Computed values

Formula, Space group, Functional, Remark, Highest-frequency Γ mode without LO–TO splitting [1/cm]
Ca₂ZnPN, P2₁/m, r²SCAN, without LO-TO splitting, 627
monoclinic Li₂TiO₃, -, r²SCAN, without LO-TO splitting, 734
Ca₃SiO₅, P6₃mc, r²SCAN, without LO-TO splitting, 921
Ca₃SbBO₃, P6₃/mmc, r²SCAN, without LO-TO splitting, 1274
Pr₃WO₆Cl₃, P6₃/m, r²SCAN, without LO-TO splitting, 781
K₂LiAlH₆, R3̄m, r²SCAN, without LO-TO splitting, 1545
Ho₃PON₄, I4/mcm, r²SCAN, has imaginary modes; without LO-TO splitting, 964
Ba2HfSnO6, Fm-3m, r²SCAN, without LO-TO splitting, 784